Computed values

With DFT (r2SCAN), we obtain for Fe3Co3Zn2 (Amm2, no. 38) a formation enthalpy of -0.1 eV atom⁻¹.

Calculations on ScCr3As3 (C2/m, no. 12) with r2SCAN+rVV10 (remark: the magnetic order is undecided) yield a maximum local magnetic moment of 3.24 Bohr magnetons, a saturation magnetization of 0.43 T and a Fermi-level spin polarization magnitude of 12 %.

Calculations on a (01-11)-oriented surface of calcium magnesium nitride (CaMg2N2) (P-3m1, no. 164) with DFT (r2SCAN) yield a surface energy per unit area of 1.0 J/m2.

Calculations on NiScO2 (C2/m, no. 12) with DFT (r2SCAN) yield a formation enthalpy of -2.5 eV atom⁻¹.

Calculations on GdGaO2 (Pmc21, no. 26) with DFT (r2SCAN) (remark: the magnetic order is undecided) yield a net spin moment of 0.6 μ_B/atom.

With DFT (r2SCAN), we obtain for NaTbO2 (R-3m) a D_calc of 6.35 g/cc.

With DFT (r2SCAN), we obtain for Cu2CdSiTeSe3 (Cm, no. 8) a net spin moment of 0.0 μ_B/atom.

With DFT (r2SCAN), we obtain for the (010) surface of LiSiB6 (Cmce) a WF of 4.6 eV.

Calculations on Sc4Se5 (C2/c, no. 15) with r2SCAN+rVV10 yield a net spin moment of 0.0 μ_B/atom.

Calculations on Sc2Hf2Mn6NiAl (P-3m1, no. 164) with DFT (r2SCAN) yield a B0 of 90 GPa.

Calculations on CeAgSe2 (I41md, no. 109) with DFT (r2SCAN) yield an energy by which the lowest altermagnetic ordering is favored over its best non-AM competitor of -0.6 meV per magnetic atom.

With r2SCAN+rVV10, we obtain for Y2ScNi2Bi5 (P21/m, no. 11) a V/N of 26 Å^3/atom.